First-principles data

amorphous InGaZnO4 (cooled at 270 K/ps), O atom (bonded to 1 In and 2 Ga; 3.41 Å from the defect) at interstitial H (charge +1; as a hydroxyl; nearest metals Ga at 2.4 Å, Zn at 2.6 Å, Ga at 2.6 Å, In at 2.7 Å and In at 2.7 Å); LAK on r²SCAN geometries (remark: such values missed their lab check; a learned potential made the glass); ¹⁷O QCC (C_Q): 5.51 MHz